Relaxed structures from a DFT study of Ti substituting for Al at the coincidence interface of RuAl(110) with N-terminated TiN(111)

They can include metastable forms and reference structures, such as a clean host or a free molecule. Learned potentials proposed many of the starting structures, and made any amorphous part.

A periodic cell (Al77N84Ru78Ti64), relaxed in r2SCAN with the first 68 atoms held:
303
Lattice="-2.9827 8.4365 0 -17.8964 -4.2182 0 0.0428 -0.6317 20.9972" pbc="T T T"
Ti -6.276 -0.769 17.341
Ti -1.321 0.802 17.264
Ti -15.205 1.019 17.34
Ti -4.257 1.421 17.283
Ti -18.213 1.636 17.342
Ti -11.225 5.445 17.327
Ti -3.301 6.458 17.33
Ti -16.229 -4.036 17.393
Ti -11.24 -2.417 17.398
Ti -17.233 -1.185 17.447
Ti -9.238 -0.168 17.371
Ti -12.188 0.432 17.402
Ti -7.21 2.055 17.411
Ti -16.2 3.789 17.416
Ti -5.223 4.242 17.444
Ti -8.235 4.855 17.353
Ti -6.272 7.06 17.384
Ti -14.247 -1.791 17.511
Ti -10.185 2.658 17.452
Ti -13.209 3.204 17.458
Ti -2.273 3.633 17.485
N -17.883 -4.485 18.329
N -19.894 1.172 18.316
N -3.921 3.05 18.325
N -17.866 3.3 18.32
N -6.909 3.782 18.322
N -18.877 -1.853 18.401
N -2.942 0.342 18.428
N -14.887 2.618 18.404
N -9.933 4.431 18.433
N -4.916 5.973 18.383
N -15.898 -2.361 18.492
N -10.828 -0.698 18.526
N -16.986 0.495 18.493
N -5.899 0.877 18.505
N -8.864 1.602 18.53
N -11.845 2.06 18.506
N -12.892 4.904 18.521
N -12.853 -2.908 18.565
N -7.933 -1.406 18.616
N -13.88 -0.031 18.613
N -7.905 6.545 18.618
Ru -12.301 -0.96 19.931
Ru -15.267 -0.964 19.99
Ru -9.402 -0.799 20.03
Ru -6.415 -0.804 19.986
Al -1.974 1.276 20.005
Ru -18.279 -0.886 20.083
Ru -3.489 -0.833 20.1
Al -13.861 1.266 20.127
Ru -9.4 3.31 20.069
Ru -12.399 3.364 20.076
Al -10.833 5.459 20.068
Al -16.813 -3.007 20.161
Al -10.811 -3.02 20.215
Al -19.839 1.221 20.199
Al -16.813 1.253 20.227
Al -10.934 1.277 20.153
Al -7.927 1.266 20.227
Al -4.974 1.277 20.187
Ru -18.278 3.332 20.22
Ru -3.528 3.348 20.229
Ru -15.349 3.351 20.187
Ru -6.46 3.392 20.171
Al -7.901 5.463 20.235
Al -4.966 5.511 20.235
Ru -3.383 7.598 20.181
Al -13.825 -3.034 20.267
Ru -18.418 -2.346 1.166
Ru -15.417 -2.349 1.217
Ru -12.387 -2.326 1.227
Al -13.915 -0.251 1.244
Al -16.882 -0.245 1.247
Ru -15.37 1.843 1.181
Ru -12.417 1.843 1.157
Ru -9.452 1.845 1.208
Ru -18.377 1.875 1.206
Ru -6.464 1.875 1.219
Ru -3.462 1.905 1.182
Al -13.87 3.981 1.244
Al -10.924 3.976 1.204
Ru -12.389 6.122 1.184
Ru -9.465 6.106 1.154
Ru -6.484 6.105 1.247
Ru -3.484 6.092 1.212
Al -10.936 -0.235 1.262
Al -7.919 -0.229 1.276
Al -4.971 -0.219 1.271
Al -2.033 -0.229 1.259
Al -19.908 3.981 1.307
Al -16.869 3.982 1.317
Al -7.982 3.983 1.275
Al -4.995 3.998 1.348
Al -1.942 3.995 1.268
Al -16.929 -2.335 3.324
Al -13.907 -2.339 3.337
Al -10.908 -2.339 3.334
Ru -15.413 -0.23 3.337
Ru -12.424 -0.23 3.341
Al -19.886 1.894 3.343
Al -16.894 1.886 3.327
Al -13.91 1.876 3.318
Al -10.944 1.877 3.325
Al -7.943 1.883 3.344
Al -4.962 1.894 3.341
Al -2.003 1.89 3.33
Ru -12.414 3.984 3.317
Ru -9.459 3.989 3.329
Al -10.928 6.1 3.325
Al -7.978 6.102 3.333
Al -4.975 6.105 3.348
Ru -18.394 -0.222 3.354
Ru -9.436 -0.229 3.355
Ru -6.458 -0.221 3.351
Ru -3.49 -0.214 3.357
Ru -0.519 -0.216 3.357
Ru -18.392 3.999 3.369
Ru -15.386 3.988 3.35
Ru -6.478 3.993 3.377
Ru -3.47 3.997 3.374
Ru -18.425 -2.311 5.445
Ru -15.412 -2.326 5.424
Ru -12.41 -2.333 5.442
Ru -9.44 -2.333 5.442
Ru -15.417 1.894 5.444
Ru -12.44 1.892 5.427
Ru -9.434 1.897 5.423
Ru -9.457 6.112 5.446
Ru -6.476 6.121 5.449
Al -16.914 -0.212 5.469
Al -13.923 -0.221 5.455
Al -10.936 -0.216 5.451
Al -7.934 -0.21 5.463
Al -4.987 -0.21 5.471
Al -2.021 -0.2 5.464
Ru -18.398 1.903 5.459
Ru -6.451 1.904 5.48
Ru -3.508 1.912 5.484
Al -19.899 4.015 5.458
Al -16.88 4.006 5.472
Al -13.909 3.997 5.468
Al -10.954 3.996 5.455
Al -7.965 4.008 5.456
Al -4.971 4.02 5.482
Al -2.013 4.019 5.489
Ru -3.491 6.125 5.464
Al -16.927 -2.303 7.471
Al -13.896 -2.314 7.494
Al -10.895 -2.328 7.54
Al -13.963 1.888 7.526
Al -10.909 1.887 7.453
Al -7.937 1.907 7.529
Al -2.056 1.923 7.545
Al -10.944 6.103 7.528
Al -7.997 6.122 7.517
Al -4.971 6.133 7.543
Ru -18.444 -0.167 7.609
Ru -15.427 -0.205 7.589
Ru -12.422 -0.211 7.58
Ru -9.428 -0.224 7.551
Ru -6.458 -0.211 7.639
Ru -3.526 -0.225 7.612
Ru -0.534 -0.2 7.573
Al -19.902 1.929 7.555
Al -16.926 1.915 7.551
Al -4.992 1.933 7.615
Ru -18.386 4.024 7.578
Ru -15.388 4.008 7.63
Ru -12.447 3.978 7.614
Ru -9.448 4.014 7.574
Ru -6.468 4.047 7.609
Ru -3.533 4.061 7.686
Al -19.927 4.101 9.537
Ru -12.469 -2.358 9.615
Ru -18.426 -2.274 9.589
Ru -15.48 -2.296 9.574
Al -10.897 -0.266 9.553
Al -16.941 -0.201 9.569
Al -13.909 -0.198 9.592
Al -7.98 -0.232 9.565
Al -2.053 -0.132 9.567
Ru -12.326 1.889 9.565
Ru -9.403 1.853 9.641
Al -16.941 4.034 9.642
Al -10.893 3.974 9.599
Al -7.968 3.993 9.577
Ru -9.394 -2.363 9.71
Al -5.061 -0.167 9.7
Ru -15.458 1.912 9.702
Ru -6.475 1.931 9.738
Ru -3.473 1.904 9.722
Al -2.019 4.011 9.653
Ru -6.529 6.153 9.721
Ru -18.498 2.004 9.777
Al -13.883 3.964 9.789
Ru -9.445 6.058 9.811
Ti -5.065 4.074 9.875
Ru -3.538 6.256 9.853
N -7.938 -1.333 11.178
N -19.83 1.016 11.195
N -6.931 3.597 11.22
N -5.017 5.796 11.202
N -7.935 6.576 11.223
N -2.977 8.069 11.247
N -2.941 0.295 11.27
N -16.748 0.474 11.335
N -5.902 0.757 11.348
N -3.952 3.115 11.333
N -17.826 3.339 11.309
N -9.934 4.327 11.273
N -18.836 -1.664 11.415
N -10.919 -0.776 11.397
N -14.854 2.833 11.399
N -12.897 4.861 11.367
N -12.861 -2.977 11.464
N -15.855 -2.329 11.482
N -13.839 -0.187 11.476
N -8.918 1.409 11.467
N -11.913 2.146 11.47
Ti -10.611 0.958 12.35
Ti -13.56 1.567 12.314
Ti -19.468 2.76 12.293
Ti -14.508 -3.427 12.413
Ti -17.517 -2.829 12.368
Ti -9.565 -1.859 12.423
Ti -7.601 0.338 12.444
Ti -2.6 1.978 12.363
Ti -16.491 2.165 12.364
Ti -5.637 2.516 12.361
Ti -8.612 3.141 12.377
Ti -3.613 4.756 12.419
Ti -6.601 5.365 12.408
Ti -4.592 7.597 12.392
Ti -12.532 -1.259 12.46
Ti -15.511 -0.659 12.455
Ti -4.603 -0.258 12.46
Ti -18.495 -0.047 12.456
Ti -11.577 3.78 12.505
Ti -14.513 4.395 12.541
Ti -9.554 5.966 12.461
N -1.303 0.813 13.633
N -18.182 1.649 13.638
N -5.269 4.217 13.639
N -8.24 4.821 13.646
N -3.28 6.44 13.608
N -6.267 7.018 13.629
N -16.213 -4.028 13.674
N -11.212 -2.381 13.749
N -14.199 -1.812 13.747
N -17.187 -1.194 13.695
N -6.27 -0.802 13.687
N -9.243 -0.194 13.716
N -12.213 0.422 13.737
N -15.191 1.038 13.702
N -4.279 1.428 13.66
N -7.253 2.017 13.673
N -10.225 2.622 13.705
N -13.202 3.221 13.742
N -2.281 3.646 13.657
N -16.195 3.831 13.738
N -11.222 5.456 13.693
Ti -17.86 -4.559 14.814
Ti -2.97 0.248 14.838
Ti -15.877 -2.314 14.934
Ti -18.871 -1.722 14.869
Ti -7.901 -1.332 14.911
Ti -10.856 -0.727 14.929
Ti -13.865 -0.136 14.936
Ti -16.86 0.486 14.901
Ti -5.945 0.869 14.887
Ti -19.856 1.105 14.865
Ti -8.905 1.492 14.923
Ti -11.893 2.093 14.934
Ti -14.854 2.695 14.932
Ti -3.935 3.098 14.871
Ti -17.848 3.284 14.87
Ti -6.92 3.702 14.867
Ti -9.89 4.321 14.905
Ti -4.977 5.917 14.863
Ti -7.93 6.521 14.885
Ti -12.884 -2.91 14.98
Ti -12.867 4.938 14.955
N -1.64 -0.859 16.045
N -14.528 -3.439 16.129
N -17.531 -2.858 16.061
N -4.613 -0.265 16.104
N -18.532 -0.068 16.101
N -7.589 0.367 16.146
N -13.541 1.544 16.148
N -2.626 1.969 16.053
N -16.536 2.159 16.108
N -5.603 2.574 16.081
N -19.525 2.788 16.054
N -8.578 3.181 16.114
N -11.552 3.76 16.139
N -3.616 4.771 16.058
N -6.59 5.39 16.079
N -9.562 5.996 16.11
N -9.564 -1.832 16.155
N -12.551 -1.251 16.19
N -15.54 -0.68 16.167
N -10.56 0.974 16.158
N -14.524 4.358 16.159

A periodic cell (Al77N84Ru78Ti64), relaxed in r2SCAN with the first 68 atoms held:
303
Lattice="-2.9827 8.4365 0 -17.8964 -4.2182 0 0.0428 -0.6317 20.9972" pbc="T T T"
Ti -6.276 -0.769 17.341
Ti -1.321 0.802 17.264
Ti -15.205 1.019 17.34
Ti -4.257 1.421 17.283
Ti -18.213 1.636 17.342
Ti -11.225 5.445 17.327
Ti -3.301 6.458 17.33
Ti -16.229 -4.036 17.393
Ti -11.24 -2.417 17.398
Ti -17.233 -1.185 17.447
Ti -9.238 -0.168 17.371
Ti -12.188 0.432 17.402
Ti -7.21 2.055 17.411
Ti -16.2 3.789 17.416
Ti -5.223 4.242 17.444
Ti -8.235 4.855 17.353
Ti -6.272 7.06 17.384
Ti -14.247 -1.791 17.511
Ti -10.185 2.658 17.452
Ti -13.209 3.204 17.458
Ti -2.273 3.633 17.485
N -17.883 -4.485 18.329
N -19.894 1.172 18.316
N -3.921 3.05 18.325
N -17.866 3.3 18.32
N -6.909 3.782 18.322
N -18.877 -1.853 18.401
N -2.942 0.342 18.428
N -14.887 2.618 18.404
N -9.933 4.431 18.433
N -4.916 5.973 18.383
N -15.898 -2.361 18.492
N -10.828 -0.698 18.526
N -16.986 0.495 18.493
N -5.899 0.877 18.505
N -8.864 1.602 18.53
N -11.845 2.06 18.506
N -12.892 4.904 18.521
N -12.853 -2.908 18.565
N -7.933 -1.406 18.616
N -13.88 -0.031 18.613
N -7.905 6.545 18.618
Ru -12.301 -0.96 19.931
Ru -15.267 -0.964 19.99
Ru -9.402 -0.799 20.03
Ru -6.415 -0.804 19.986
Al -1.974 1.276 20.005
Ru -18.279 -0.886 20.083
Ru -3.489 -0.833 20.1
Al -13.861 1.266 20.127
Ru -9.4 3.31 20.069
Ru -12.399 3.364 20.076
Al -10.833 5.459 20.068
Al -16.813 -3.007 20.161
Al -10.811 -3.02 20.215
Al -19.839 1.221 20.199
Al -16.813 1.253 20.227
Al -10.934 1.277 20.153
Al -7.927 1.266 20.227
Al -4.974 1.277 20.187
Ru -18.278 3.332 20.22
Ru -3.528 3.348 20.229
Ru -15.349 3.351 20.187
Ru -6.46 3.392 20.171
Al -7.901 5.463 20.235
Al -4.966 5.511 20.235
Ru -3.383 7.598 20.181
Al -13.825 -3.034 20.267
Ru -18.409 -2.352 1.165
Ru -15.407 -2.355 1.217
Ru -12.379 -2.331 1.228
Al -16.87 -0.25 1.244
Al -13.904 -0.255 1.244
Ru -15.361 1.838 1.18
Ru -12.409 1.838 1.158
Ru -9.445 1.838 1.208
Ru -18.368 1.869 1.205
Ru -6.457 1.868 1.218
Ru -3.454 1.899 1.179
Al -13.861 3.976 1.245
Al -10.915 3.97 1.206
Ru -12.382 6.116 1.184
Ru -9.458 6.101 1.154
Ru -6.476 6.099 1.246
Ru -3.476 6.086 1.21
Al -10.927 -0.241 1.263
Al -7.91 -0.235 1.276
Al -4.963 -0.226 1.27
Al -2.024 -0.235 1.256
Al -19.895 3.975 1.303
Al -16.859 3.977 1.317
Al -7.975 3.977 1.274
Al -4.987 3.99 1.345
Al -1.931 3.989 1.265
Al -16.906 -2.347 3.323
Al -13.89 -2.35 3.34
Al -10.891 -2.35 3.336
Ru -18.371 -0.236 3.348
Ru -15.394 -0.241 3.337
Ru -12.406 -0.24 3.343
Al -19.864 1.879 3.338
Al -16.875 1.875 3.324
Al -13.893 1.866 3.319
Al -10.926 1.866 3.328
Al -7.929 1.871 3.342
Al -4.941 1.88 3.339
Al -1.982 1.877 3.326
Ru -12.397 3.974 3.319
Ru -9.442 3.978 3.331
Al -10.909 6.089 3.328
Al -7.962 6.089 3.334
Al -4.957 6.09 3.344
Ru -3.479 8.206 3.348
Ru -9.42 -0.24 3.356
Ru -6.44 -0.234 3.35
Ru -3.471 -0.229 3.351
Ru -18.373 3.987 3.366
Ru -15.368 3.979 3.351
Ru -6.461 3.979 3.374
Ru -3.45 3.982 3.366
Ru -18.389 -2.337 5.44
Ru -15.386 -2.346 5.43
Ru -12.385 -2.348 5.444
Ru -9.414 -2.35 5.444
Al -1.983 -0.227 5.444
Ru -15.391 1.878 5.444
Ru -12.416 1.876 5.429
Ru -9.407 1.88 5.426
Ru -6.448 6.099 5.446
Al -16.885 -0.233 5.467
Al -13.898 -0.238 5.458
Al -10.909 -0.232 5.457
Al -7.908 -0.231 5.462
Al -4.96 -0.23 5.466
Ru -18.367 1.882 5.455
Ru -6.426 1.879 5.471
Ru -3.47 1.886 5.475
Al -19.868 3.991 5.454
Al -16.855 3.989 5.472
Al -13.885 3.982 5.471
Al -10.927 3.978 5.46
Al -7.937 3.986 5.459
Al -4.943 3.993 5.469
Al -1.972 3.993 5.473
Ru -9.426 6.092 5.454
Ru -3.458 6.099 5.452
Al -16.902 -2.337 7.478
Al -13.865 -2.333 7.499
Al -10.863 -2.344 7.542
Al -19.858 1.897 7.549
Al -16.895 1.892 7.549
Al -13.938 1.87 7.528
Al -10.88 1.866 7.457
Al -7.895 1.88 7.526
Al -1.995 1.886 7.536
Al -10.909 6.081 7.528
Al -7.955 6.098 7.531
Al -4.936 6.094 7.531
Ru -3.47 -0.253 7.592
Ru -18.398 -0.196 7.607
Ru -15.396 -0.229 7.59
Ru -12.392 -0.228 7.586
Ru -9.385 -0.244 7.556
Ru -0.502 -0.249 7.56
Al -4.951 1.882 7.591
Ru -18.355 3.997 7.58
Ru -15.359 3.993 7.632
Ru -12.416 3.958 7.619
Ru -9.412 3.991 7.584
Ru -6.426 4.018 7.598
Ru -3.456 4.02 7.632
Ru -6.399 -0.245 7.651
Al -19.904 4.038 9.527
Ru -12.44 -2.369 9.626
Ru -18.382 -2.34 9.606
Ru -15.455 -2.327 9.58
Al -10.862 -0.287 9.56
Al -16.912 -0.24 9.566
Al -13.89 -0.219 9.594
Al -7.923 -0.24 9.576
Al -2.007 -0.184 9.573
Ru -9.365 1.825 9.628
Ru -12.307 1.871 9.566
Al -10.858 3.937 9.609
Al -4.883 3.938 9.635
Al -16.911 4.019 9.644
Al -7.909 3.951 9.576
Al -1.955 3.982 9.648
Ru -9.352 -2.383 9.7
Ru -15.442 1.896 9.703
Ru -6.419 1.906 9.717
Ru -3.416 1.882 9.698
Ti -4.899 -0.234 9.813
Ru -18.457 1.973 9.797
Al -13.855 3.948 9.785
Ru -9.408 6.037 9.817
Ru -6.432 6.019 9.761
Ru -3.541 6.177 9.863
N -7.947 -1.336 11.187
N -0.022 -0.322 11.22
N -3.03 0.281 11.221
N -1.957 5.24 11.182
N -7.915 6.584 11.192
N -16.764 0.484 11.315
N -3.996 3.14 11.286
N -17.842 3.352 11.306
N -6.983 3.595 11.27
N -9.945 4.331 11.292
N -5.017 5.894 11.268
N -18.858 -1.639 11.394
N -10.939 -0.77 11.406
N -5.93 0.785 11.38
N -14.867 2.838 11.4
N -12.904 4.863 11.365
N -12.88 -2.97 11.466
N -15.88 -2.318 11.477
N -13.853 -0.185 11.478
N -8.935 1.416 11.479
N -11.926 2.152 11.473
Ti -13.578 1.571 12.311
Ti -2.638 1.996 12.329
Ti -16.514 2.17 12.348
Ti -19.498 2.775 12.283
Ti -14.531 -3.416 12.406
Ti -17.542 -2.806 12.382
Ti -9.576 -1.859 12.412
Ti -10.625 0.961 12.352
Ti -5.653 2.554 12.35
Ti -8.636 3.145 12.385
Ti -3.656 4.772 12.395
Ti -6.609 5.365 12.428
Ti -4.608 7.61 12.396
Ti -12.546 -1.253 12.467
Ti -15.53 -0.651 12.454
Ti -4.626 -0.24 12.519
Ti -18.536 -0.037 12.456
Ti -7.615 0.35 12.461
Ti -11.596 3.779 12.513
Ti -14.53 4.401 12.533
Ti -9.585 5.959 12.481
N -1.326 0.838 13.629
N -18.199 1.661 13.629
N -2.302 3.653 13.643
N -5.281 4.228 13.638
N -3.291 6.452 13.601
N -6.28 7.031 13.644
N -16.228 -4.017 13.669
N -11.224 -2.379 13.749
N -14.214 -1.807 13.745
N -17.203 -1.181 13.691
N -6.285 -0.799 13.693
N -9.256 -0.192 13.718
N -12.226 0.425 13.74
N -15.205 1.044 13.698
N -4.293 1.44 13.661
N -7.266 2.02 13.686
N -10.242 2.623 13.716
N -13.216 3.225 13.743
N -16.207 3.836 13.736
N -8.255 4.831 13.654
N -11.236 5.461 13.695
Ti -17.873 -4.544 14.809
Ti -2.971 0.264 14.842
Ti -15.887 -2.306 14.933
Ti -18.884 -1.715 14.864
Ti -7.908 -1.324 14.91
Ti -10.867 -0.725 14.93
Ti -13.878 -0.133 14.938
Ti -16.875 0.491 14.897
Ti -5.96 0.878 14.898
Ti -19.873 1.118 14.855
Ti -8.922 1.495 14.934
Ti -11.906 2.093 14.939
Ti -14.865 2.697 14.929
Ti -3.946 3.104 14.857
Ti -17.861 3.291 14.864
Ti -6.934 3.707 14.871
Ti -9.9 4.324 14.91
Ti -4.988 5.929 14.86
Ti -7.941 6.528 14.893
Ti -12.894 -2.906 14.98
Ti -12.873 4.944 14.951
N -1.644 -0.853 16.046
N -19.533 2.791 16.049
N -14.536 -3.435 16.128
N -17.539 -2.852 16.061
N -4.618 -0.259 16.105
N -18.542 -0.06 16.098
N -7.596 0.371 16.15
N -13.55 1.545 16.149
N -2.633 1.978 16.053
N -16.544 2.163 16.105
N -5.608 2.58 16.083
N -8.584 3.183 16.118
N -11.56 3.762 16.141
N -3.623 4.778 16.054
N -6.595 5.395 16.082
N -9.569 5.999 16.113
N -9.57 -1.831 16.157
N -12.557 -1.25 16.19
N -15.549 -0.676 16.167
N -10.568 0.975 16.161
N -14.53 4.361 16.156

A periodic cell (Al77N84Ru78Ti64), relaxed in r2SCAN with the first 68 atoms held:
303
Lattice="-2.9827 8.4365 0 -17.8964 -4.2182 0 0.0428 -0.6317 20.9972" pbc="T T T"
Ti -6.276 -0.769 17.341
Ti -1.321 0.802 17.264
Ti -15.205 1.019 17.34
Ti -4.257 1.421 17.283
Ti -18.213 1.636 17.342
Ti -11.225 5.445 17.327
Ti -3.301 6.458 17.33
Ti -16.229 -4.036 17.393
Ti -11.24 -2.417 17.398
Ti -17.233 -1.185 17.447
Ti -9.238 -0.168 17.371
Ti -12.188 0.432 17.402
Ti -7.21 2.055 17.411
Ti -16.2 3.789 17.416
Ti -5.223 4.242 17.444
Ti -8.235 4.855 17.353
Ti -6.272 7.06 17.384
Ti -14.247 -1.791 17.511
Ti -10.185 2.658 17.452
Ti -13.209 3.204 17.458
Ti -2.273 3.633 17.485
N -17.883 -4.485 18.329
N -19.894 1.172 18.316
N -3.921 3.05 18.325
N -17.866 3.3 18.32
N -6.909 3.782 18.322
N -18.877 -1.853 18.401
N -2.942 0.342 18.428
N -14.887 2.618 18.404
N -9.933 4.431 18.433
N -4.916 5.973 18.383
N -15.898 -2.361 18.492
N -10.828 -0.698 18.526
N -16.986 0.495 18.493
N -5.899 0.877 18.505
N -8.864 1.602 18.53
N -11.845 2.06 18.506
N -12.892 4.904 18.521
N -12.853 -2.908 18.565
N -7.933 -1.406 18.616
N -13.88 -0.031 18.613
N -7.905 6.545 18.618
Ru -12.301 -0.96 19.931
Ru -15.267 -0.964 19.99
Ru -9.402 -0.799 20.03
Ru -6.415 -0.804 19.986
Al -1.974 1.276 20.005
Ru -18.279 -0.886 20.083
Ru -3.489 -0.833 20.1
Al -13.861 1.266 20.127
Ru -9.4 3.31 20.069
Ru -12.399 3.364 20.076
Al -10.833 5.459 20.068
Al -16.813 -3.007 20.161
Al -10.811 -3.02 20.215
Al -19.839 1.221 20.199
Al -16.813 1.253 20.227
Al -10.934 1.277 20.153
Al -7.927 1.266 20.227
Al -4.974 1.277 20.187
Ru -18.278 3.332 20.22
Ru -3.528 3.348 20.229
Ru -15.349 3.351 20.187
Ru -6.46 3.392 20.171
Al -7.901 5.463 20.235
Al -4.966 5.511 20.235
Ru -3.383 7.598 20.181
Al -13.825 -3.034 20.267
Ru -18.412 -2.358 1.166
Ru -15.412 -2.361 1.218
Ru -12.383 -2.337 1.228
Al -16.875 -0.255 1.245
Al -13.91 -0.261 1.244
Ru -15.365 1.832 1.18
Ru -12.413 1.832 1.157
Ru -9.448 1.833 1.208
Ru -18.372 1.864 1.206
Ru -6.46 1.863 1.218
Ru -3.457 1.893 1.18
Al -13.866 3.97 1.244
Al -10.92 3.965 1.204
Ru -12.385 6.111 1.184
Ru -9.462 6.095 1.154
Ru -6.479 6.093 1.246
Ru -3.48 6.08 1.21
Al -10.931 -0.246 1.263
Al -7.914 -0.241 1.277
Al -4.967 -0.231 1.271
Al -2.028 -0.24 1.258
Al -19.903 3.968 1.304
Al -16.864 3.971 1.315
Al -7.977 3.971 1.272
Al -4.99 3.984 1.345
Al -1.934 3.983 1.265
Al -16.915 -2.36 3.327
Al -13.9 -2.362 3.343
Al -10.898 -2.361 3.337
Ru -15.403 -0.253 3.339
Ru -12.415 -0.252 3.343
Al -19.874 1.867 3.338
Al -16.882 1.864 3.325
Al -13.903 1.856 3.32
Al -10.936 1.855 3.329
Al -7.937 1.86 3.341
Al -4.947 1.868 3.338
Al -1.99 1.866 3.327
Ru -15.378 3.968 3.346
Ru -12.405 3.961 3.314
Ru -9.447 3.967 3.324
Al -10.919 6.078 3.326
Al -7.969 6.079 3.329
Al -4.963 6.079 3.343
Ru -9.428 -0.25 3.358
Ru -18.379 -0.248 3.351
Ru -6.448 -0.245 3.351
Ru -3.478 -0.24 3.355
Ru -18.385 3.974 3.362
Ru -6.467 3.968 3.373
Ru -3.457 3.97 3.368
Ru -3.491 8.195 3.354
Ru -18.406 -2.356 5.447
Ru -15.402 -2.361 5.434
Ru -12.396 -2.361 5.447
Ru -9.425 -2.364 5.443
Ru -15.403 1.859 5.447
Ru -12.432 1.857 5.435
Ru -9.42 1.861 5.425
Al -10.931 3.961 5.44
Ru -9.437 6.078 5.444
Ru -6.459 6.081 5.44
Al -16.899 -0.252 5.473
Al -13.911 -0.257 5.463
Al -10.924 -0.248 5.461
Al -7.918 -0.247 5.47
Al -4.968 -0.246 5.471
Al -2.004 -0.246 5.461
Ru -18.383 1.861 5.455
Ru -6.436 1.865 5.466
Ru -3.48 1.868 5.478
Al -19.884 3.973 5.453
Al -16.876 3.972 5.452
Al -13.897 3.965 5.455
Al -7.949 3.97 5.453
Al -4.95 3.975 5.471
Al -1.985 3.973 5.478
Ru -3.471 6.081 5.454
Al -16.922 -2.362 7.484
Al -13.876 -2.355 7.502
Al -10.876 -2.376 7.548
Al -10.901 1.846 7.461
Al -16.915 1.863 7.544
Al -13.96 1.857 7.545
Al -7.906 1.86 7.522
Al -10.913 6.065 7.524
Al -7.972 6.072 7.521
Al -4.956 6.075 7.534
Ru -15.415 -0.253 7.598
Ru -9.405 -0.262 7.559
Ru -6.421 -0.263 7.642
Ru -3.5 -0.28 7.612
Ru -0.521 -0.274 7.568
Ru -18.421 -0.224 7.617
Ru -12.409 -0.244 7.609
Al -19.871 1.871 7.552
Al -4.964 1.867 7.59
Al -2.019 1.858 7.554
Ru -12.42 3.942 7.587
Ru -18.371 3.973 7.569
Ru -15.383 3.966 7.602
Ru -9.425 3.967 7.57
Ru -6.436 3.999 7.588
Ru -3.471 3.997 7.641
Al -19.91 4.01 9.524
Ru -18.389 -2.385 9.614
Ru -15.458 -2.355 9.579
Ru -12.448 -2.41 9.638
Al -16.942 -0.298 9.572
Al -10.867 -0.315 9.571
Al -7.931 -0.252 9.563
Al -13.912 -0.237 9.604
Al -2.052 -0.221 9.58
Ru -9.378 1.814 9.622
Ru -12.32 1.867 9.597
Al -10.855 3.927 9.595
Al -7.914 3.935 9.564
Al -4.907 3.923 9.641
Al -16.936 3.988 9.62
Ru -9.361 -2.404 9.682
Al -5.007 -0.258 9.726
Ru -3.442 1.835 9.72
Ru -15.512 1.851 9.709
Ru -6.437 1.892 9.723
Al -1.979 3.927 9.674
Ru -18.474 1.942 9.806
Ti -13.865 3.896 9.795
Ru -9.428 6.008 9.809
Ru -6.44 5.998 9.765
Ru -3.544 6.155 9.861
N -7.935 -1.331 11.181
N -0.009 -0.311 11.226
N -1.965 5.241 11.18
N -7.91 6.616 11.179
N -2.951 0.302 11.274
N -16.745 0.499 11.288
N -3.997 3.146 11.289
N -17.844 3.35 11.304
N -6.979 3.606 11.264
N -9.946 4.334 11.292
N -5.014 5.908 11.268
N -18.853 -1.621 11.389
N -10.925 -0.758 11.425
N -5.91 0.777 11.365
N -14.87 2.839 11.383
N -12.9 4.892 11.369
N -12.875 -2.954 11.488
N -15.877 -2.308 11.477
N -13.842 -0.186 11.484
N -8.934 1.427 11.476
N -11.9 2.132 11.496
Ti -13.576 1.582 12.295
Ti -2.635 2.004 12.337
Ti -5.657 2.551 12.345
Ti -19.496 2.784 12.285
Ti -14.535 -3.409 12.401
Ti -17.543 -2.797 12.384
Ti -9.57 -1.841 12.427
Ti -7.605 0.356 12.44
Ti -10.605 0.959 12.377
Ti -16.512 2.18 12.36
Ti -8.631 3.154 12.383
Ti -3.652 4.776 12.394
Ti -6.603 5.376 12.426
Ti -4.605 7.626 12.398
Ti -12.539 -1.245 12.478
Ti -15.527 -0.643 12.454
Ti -4.618 -0.236 12.468
Ti -18.54 -0.028 12.456
Ti -11.586 3.789 12.501
Ti -14.533 4.416 12.545
Ti -9.567 5.978 12.457
N -1.315 0.848 13.639
N -18.192 1.666 13.627
N -2.296 3.662 13.645
N -5.278 4.232 13.636
N -3.288 6.458 13.605
N -6.276 7.038 13.641
N -16.224 -4.011 13.668
N -14.212 -1.804 13.748
N -17.197 -1.171 13.69
N -6.276 -0.793 13.685
N -9.246 -0.186 13.723
N -12.222 0.429 13.75
N -15.2 1.05 13.696
N -4.285 1.445 13.656
N -7.261 2.025 13.681
N -10.236 2.632 13.721
N -13.212 3.226 13.738
N -16.202 3.838 13.734
N -8.251 4.838 13.65
N -11.225 5.463 13.694
N -11.216 -2.377 13.753
Ti -17.867 -4.542 14.817
Ti -2.968 0.265 14.841
Ti -15.883 -2.304 14.934
Ti -18.879 -1.708 14.867
Ti -7.904 -1.321 14.911
Ti -10.864 -0.728 14.938
Ti -13.873 -0.13 14.94
Ti -16.871 0.496 14.899
Ti -5.947 0.881 14.888
Ti -19.863 1.123 14.857
Ti -8.909 1.498 14.932
Ti -11.903 2.097 14.939
Ti -14.858 2.696 14.929
Ti -3.94 3.114 14.857
Ti -17.857 3.296 14.864
Ti -6.928 3.712 14.868
Ti -9.893 4.33 14.908
Ti -4.981 5.931 14.866
Ti -7.935 6.532 14.889
Ti -12.892 -2.906 14.982
Ti -12.871 4.943 14.955
N -1.642 -0.851 16.047
N -14.535 -3.433 16.129
N -17.537 -2.848 16.061
N -4.615 -0.256 16.103
N -18.538 -0.057 16.099
N -7.589 0.372 16.147
N -13.546 1.547 16.15
N -2.632 1.981 16.053
N -16.541 2.166 16.105
N -5.604 2.582 16.08
N -19.53 2.795 16.051
N -8.581 3.185 16.117
N -11.557 3.764 16.14
N -3.62 4.78 16.056
N -6.593 5.397 16.08
N -9.564 6.002 16.111
N -9.565 -1.83 16.158
N -12.555 -1.248 16.192
N -15.547 -0.674 16.167
N -10.563 0.977 16.161
N -14.528 4.361 16.157
